hydrogenated amorphous silicon, with 10% H (modelled as H12Si108), reaction Si-H + H2O → Si-OH + H2 of one molecule with one Si-H bond, at one 1.5 Å bond picked for a low transition state, with the attacked Si bonded to H at 1.50, Si at 2.32, Si at 2.37 and Si at 2.38 Å, and the leaving H to 1 Si by r2SCAN+rVV10 (remark: barely checked against measurements; a learned potential made the glass; other bonds change too; some cells of the glass have a lower form; probably about 0.2 eV too low, to judge by coupled cluster on molecules) -> transition state energy E_TS (referenced to the free gas and pristine glass) 1.40 eV
amorphous Si3N4 with 4.3 NH2 and 4.3 NH per nm², reaction WF6 → WF5* + F* at a full inhibitor layer of acetylacetone (enol) (bound by Hacac + NH2* → C5H7O2* + NH3; 3.4 per nm²), less one molecule per cell,, 1.16 nm² cell by rev-vdW-DF2//r2SCAN+rVV10 (remark: not checked against measurements; an unconfirmed saddle; its edge-sharing tetrahedra may be unusually reactive; one patch of a glass that a learned potential made; the slab has a lower form) -> saddle-point energy relative to the isolated reactants 1.31 eV, activation barrier relative to the adsorbed state 1.69 eV, inhibitor-induced shift in transition-state energy (inhibited minus uninhibited surface, each at its best site) 1.63 eV
bare Ru(0001), reaction [C5H14NSi]* + CoCp(CO)2 → C5H5* + [C5H14NSi]Co(CO)2* (CoCp(CO)2 = dicarbonyl(cyclopentadienyl)cobalt) at a full inhibitor layer of (dimethylamino)trimethylsilane (bound by SiMe3(NMe2) → SiC5H14N* + ½ H2; 1.9 per nm²), 1.57 nm² cell by optB88-vdW//r2SCAN+rVV10 (remark: not checked against measurements; from a constrained structure, not a true saddle) -> saddle-point energy relative to the isolated reactants 1.82 eV, activation barrier relative to the adsorbed state 2.31 eV
amorphous SiO2 with 4.1 OH per nm², reaction O-H* + Mo(cht)(CO)3 → O-Mo(CO)3(cht·H)* (Mo(cht)(CO)3 = tricarbonyl(cycloheptatriene)molybdenum) at a full inhibitor layer of acetic acid (bound by AcOH + OH* → C2H3O2* + H2O; 3.4 per nm²), less one molecule per cell,, 1.45 nm² cell by optB88-vdW//r2SCAN+rVV10 (remark: not checked against measurements; one patch of a glass that a learned potential made; the slab has a lower form) -> saddle-point energy relative to the isolated reactants 0.15 eV, activation barrier relative to the adsorbed state 1.15 eV, inhibitor-induced shift in transition-state energy (inhibited minus uninhibited surface, each at its best site) 0.40 eV, reaction energy from the separated reactants to the adsorbed products -0.70 eV
Al₂O₃ (amorphous), reaction Al-O + H2O → Al-OH + H-O of one molecule with one Al-O bond, one bond chosen as representative, 1.79 Å long, coordination 4 O at the attacked Al and 3 Al at the leaving O, angles to the bond at that O 125° and 134° by r2SCAN on r2SCAN+rVV10 geometries (remark: barely checked against measurements; a learned potential made the glass; other bonds change too; probably about 0.2 eV too low, to judge by coupled cluster on molecules; the search is unsure in glasses with a metal; the attacked bond doesn't fully break) -> transition state energy E_TS (referenced to the free gas and pristine glass) 2.39 eV
pristine TiN(100), reaction WCl5 → WCl4* + Cl* at a full inhibitor layer of bis(dimethylamino)dimethylsilane (bound by SiMe2(NMe2)2 → SiC4H12N* + C2H6N*; 1.1 per nm²), less one molecule per cell,, supercell area of 1.78 nm² by rev-vdW-DF2//r2SCAN+rVV10 (remark: not checked against measurements; its electronic state is in doubt) -> saddle-point energy relative to the isolated reactants -4.51 eV, activation barrier relative to the adsorbed state 0.91 eV, inhibitor-induced shift in transition-state energy (inhibited minus uninhibited surface, each at its best site) -0.26 eV, reaction energy from the separated reactants to the adsorbed products -5.46 eV
clean Cu(111), reaction HfCpCl3 → HfCl3* + C5H5* (HfCpCl3 = trichloro(cyclopentadienyl)hafnium) at a full inhibitor layer of butanethiol (bound by BuSH → C4H9S* + ½ H2; 6.1 per nm²), supercell area of 1.48 nm² by rev-vdW-DF2//r2SCAN+rVV10 (remark: not checked against measurements; a surface atom is drawn up, over an unknown barrier; from a constrained structure, not a true saddle; its electronic state is in doubt) -> saddle-point energy relative to the isolated reactants 3.95 eV, activation barrier relative to the adsorbed state 4.30 eV, inhibitor-induced shift in transition-state energy (inhibited minus uninhibited surface, each at its best site) 3.64 eV
HfO₂ (amorphous), reaction Hf-O + CH3OH → Hf-OCH3 + H-O of one molecule with one Hf-O bond, for one 2.4 Å bond chosen for a low-energy transition state, attacked Hf bonded to 6 O, leaving O bonded to 4 Hf at 88°, 122° and 132° to that bond by r2SCAN on r2SCAN+rVV10 geometries (remark: barely checked against measurements; a learned potential made the glass; other bonds change too; probably about 0.2 eV too low, to judge by coupled cluster on molecules; the search is unsure in glasses with a metal; the attacked bond doesn't fully break) -> transition state energy E_TS (referenced to the free gas and pristine glass) 1.27 eV, activation barrier ΔE‡ referenced to the molecule's most stable precursor state at the bond 0.89 eV